{"compound": "Al vacancy near the pseudomorphic Al0.5Ga0.5N/GaN(0001) interface", "system": "3.5 Å deep in Al0.5Ga0.5N, from interface 2 (N-polar (000-1) GaN against Al0.5Ga0.5N), 4-fold N coordinated", "method": "DFT (r2SCAN)", "remark": "one site in one model; the same calculation in HSE06 missed its lab check", "effective correlation energy U (charge -1) [eV]": 0.43, "effective correlation energy U (charge -2) [eV]": 0.38}
{"compound": "oxygen vacancy (V_O) close to the interface between amorphous ZrO2 and amorphous SiO2", "system": "0.6 Å from interface 2 in a-ZrO2, coordinated by 1 Si and 2 Zr", "method": "TASK", "remark": "one site in one model; includes a wider rearrangement of the stack; not converged with the cell's size; the same calculation in HSE06 missed its lab check", "effective correlation energy U (charge -1) [eV]": -0.17}
{"compound": "near-interface O vacancy at SiO2 on fully relaxed Si0.5Ge0.5(001)", "system": "at a depth of 3.1 Å in amorphous SiO2 from interface 1, 2-fold coordinated by Si", "method": "DFT (r2SCAN)", "remark": "one site in one model; not converged with the cell's size; the same calculation in HSE06 missed its lab check", "effective correlation energy U (charge +1) [eV]": -1.86}
{"compound": "near-interface N_O in an a-HfO2/a-InGa3Zn2O8 stack", "system": "1.9 Å from interface 1 in a-HfO2, coordinated by 3 Hf and 1 Zn", "method": "TASK", "remark": "one site in one model; includes a wider rearrangement of the stack; the same calculation in HSE06 missed its lab check", "effective correlation energy U (charge +1) [eV]": 0.51, "effective correlation energy U (charge 0) [eV]": -0.61}
{"compound": "oxygen vacancy (V_O) close to the interface between amorphous La2O3 and amorphous HfO2", "system": "at a depth of 3.5 Å in amorphous La2O3 from interface 1, 4-fold coordinated by La", "method": "hybrid DFT (HSE06)", "remark": "one site in one model; includes a wider rearrangement of the stack; not converged with the cell's size; this method missed its lab check", "effective correlation energy U (charge 0) [eV]": 0.64}
{"compound": "O_i near the a-SiO2/a-InGaZnO4 interface", "system": "5.7 Å from interface 1 on the amorphous InGaZnO4 side, bonds to 1 In, 1 O, 1 Zn in charge state +2 and to 2 Ga, 1 In, 1 Zn in charge state -2", "method": "TASK", "remark": "one site in one model; the defect moves or rebonds away from this site; not converged with the cell's size; an unsure charge correction; its depth differs with its charge; the same calculation in HSE06 missed its lab check", "effective correlation energy U (charge +1) [eV]": -0.02}
{"compound": "interstitial H near the interface of SiO2 on Si(111)", "system": "3.4 Å into the amorphous SiO2 from interface 1, bonded to 1 O at charge +1, bonded to 1 Si at charge -1", "method": "TASK", "remark": "one site in one model; includes a wider rearrangement of the stack; its rebonding leaves an atom further out short of a bond; the H stays a proton, with its electrons on the stack's own atoms; the same calculation in HSE06 missed its lab check", "effective correlation energy U (charge 0) [eV]": -1.64}
{"compound": "an Al vacancy near the interface of Al2O3 on Al0.25Ga0.75N(0001)", "system": "0.8 Å into the Al0.25Ga0.75N from interface 1, the Ga face, (0001), of Al0.25Ga0.75N against Al2O3, at a site bonded to 3 N + 1 O", "method": "TASK", "remark": "one site in one model; a broken-symmetry spin state; the same calculation in HSE06 missed its lab check", "effective correlation energy U (charge -1) [eV]": 0.73}
{"compound": "interstitial H near the interface of amorphous Al2O3 on bixbyite In2O3(001)", "system": "2.3 Å into the bixbyite In2O3 from interface 1, bonded to 1 O at charge +1, bonded to 2 In at charge -1", "method": "TASK", "remark": "one site in one model; its depth differs with its charge; the same calculation in HSE06 missed its lab check", "effective correlation energy U (charge 0) [eV]": -3.93}
{"compound": "V_Si near the Si3N4/Si(111) interface", "system": "7.0 Å from interface 1 into the Si, bonded to 4 Si atoms", "method": "DFT (r2SCAN)", "remark": "one site in one model; the same calculation in HSE06 missed its lab check", "effective correlation energy U (charge +1) [eV]": 0.14, "effective correlation energy U (charge 0) [eV]": 0.76}
{"compound": "V_Ge near the GeO2/Ge(001) interface", "system": "5.1 Å from interface 1 into the Ge, bonded to 4 Ge atoms", "method": "HISS", "remark": "one site in one model; not converged with the cell's size; the same calculation in HSE06 missed its lab check", "effective correlation energy U (charge 0) [eV]": 0.56, "effective correlation energy U (charge -1) [eV]": 0.09, "effective correlation energy U (charge -2) [eV]": 0.51}
{"compound": "W on Hf's site near the interface of monoclinic HfO2(001) on amorphous SiO2", "system": "1.1 Å into monoclinic HfO2 from interface 2, site bonded to 7 O", "method": "HISS", "remark": "one site in one model; includes a wider rearrangement of the stack; the same calculation in HSE06 missed its lab check", "effective correlation energy U (charge -1) [eV]": 0.60, "effective correlation energy U (charge -2) [eV]": 0.05}
{"compound": "As on Ga's site near the interface of Al2O3 on cation-terminated In0.5Ga0.5As(001)", "system": "0.6 Å into the In0.5Ga0.5As from interface 1, the upper cation-terminated (001) face of In0.5Ga0.5As against Al2O3, at a site bonded to 2 As + 2 O", "method": "TASK", "remark": "one site in one model; not converged with the cell's size; the same calculation in HSE06 missed its lab check", "effective correlation energy U (charge +1) [eV]": -0.72, "effective correlation energy U (charge 0) [eV]": 2.15, "effective correlation energy U (charge -1) [eV]": -0.15}
{"compound": "interstitial H near the interface of amorphous Al2O3 on amorphous SiO2", "system": "4.3 Å into the amorphous SiO2 from interface 2, bonded to 1 O at charge +1, bonded to 1 Si at charge -1", "method": "DFT (r2SCAN)", "remark": "one site in one model; its rebonding leaves an atom further out short of a bond; the H stays a proton, with its electrons on the stack's own atoms; its depth differs with its charge; the same calculation in HSE06 missed its lab check", "effective correlation energy U (charge 0) [eV]": -1.15}
{"compound": "In substituting for As near the interface between HfO2 and In-terminated InAs(001)", "system": "1.1 Å into the InAs from interface 2, the lower cation-terminated (001) face of InAs against HfO2, at a site bonded to 4 In", "method": "hybrid DFT (HSE06)", "remark": "one site in one model; includes a wider rearrangement of the stack; not converged with the cell's size; its depth differs with its charge; this method missed its lab check", "effective correlation energy U (charge +2) [eV]": 0.64, "effective correlation energy U (charge +1) [eV]": -0.35}
{"compound": "near-interfacial interstitial C in a stack of nitrided SiO2 on the polar faces of 4H-SiC", "system": "0.6 Å into the amorphous SiO2 from interface 2, the C face, (000-1), of 4H-SiC against nitrided SiO2, bonded to 2 C at charge +2, bonded to 1 C + 3 Si at charge -2", "method": "TASK", "remark": "one site in one model; includes a wider rearrangement of the stack; its rebonding leaves an atom further out short of a bond; the defect moves or rebonds away from this site; not converged with the cell's size; its depth differs with its charge; the same calculation in HSE06 missed its lab check", "effective correlation energy U (charge +1) [eV]": 2.82, "effective correlation energy U (charge 0) [eV]": 3.06, "effective correlation energy U (charge -1) [eV]": 0.08}